Simulation summary

Q: What does r²SCAN+rVV10 give for the neutral Sr vacancy (V_Sr) in Cr2SrAs2 (I4/mmm) (vs. pure elements, 25 atoms/cell) (remark: not the ground state; doubtful: it includes the strain energy of another functional's geometry)?
A: The E_form is 2.71 eV.

Q: What does SevenNet-l3i5 (machine-learned potential) give for a neutral Y-on-Zn antisite defect (Y_Zn) in Zn2Y3Si4 (C2/m) (vs. pure elements, 27 atoms/cell)?
A: The E_form is 1.92 eV.

Task: estimate the HSE06 result for neutral interstitial H (H_i) in AlPt5 (P-62m) (36-atom cell, Al-rich growth conditions) (remark: doubtful: it includes the strain energy of another functional's geometry).
Answer: E_form 0.49 eV

Task: estimate the MACE-MPA-0 (machine-learned potential) result for the neutral Fe vacancy (V_Fe) (site 2 of 3) in Ni4PdFe3 (Pmma) (vs. pure elements, 32 atoms/cell).
Answer: E_form 1.57 eV

Task: estimate the PBEsol result for a neutral Fe-on-La antisite defect (Fe_La) in SnFeLa2O6 (R-3) (vs. pure elements, 40 atoms/cell) (remark: not the ground state).
Answer: E_form 6.08 eV

Q: What does BEEF-vdW give for the neutral Pd vacancy (V_Pd) (8-fold site) in Pd4RhSc5 (P4/mmm) (vs. pure elements, 40 atoms/cell) (remark: doubtful: it includes the strain energy of another functional's geometry)?
A: The E_form is 2.21 eV.

Q: What does r²SCAN+D3(BJ)-ATM give for the neutral Sr vacancy (V_Sr) in Zn2AgAu2Sr (P-3m1) (vs. pure elements, 36 atoms/cell) (remark: doubtful: it includes the strain energy of another functional's geometry)?
A: The E_form is 3.70 eV.

Task: estimate the r²SCAN+D3(BJ) result for the neutral O vacancy (V_O) in InZnNO (Pmc2_1) (vs. pure elements, 32 atoms/cell).
Answer: E_form 3.93 eV